Simulation summary

At the DFT-PBEsol level, the (110) face of ordered Hg<sub>0.5</sub>Zn<sub>0.5</sub>S<sub>0.5</sub>Se<sub>0.5</sub> (P222<sub>1</sub>, no. 17) (16.3 Å slab) shows a surface energy γ of 0.27 J/m2.
At the DFT-PBEsol level, the (010) face of La<sub>3</sub>Co<sub>2</sub>Ni<sub>4</sub> (C2/m, no. 12) (4.0 Å slab) shows a surface energy γ of 1.36 J/m2.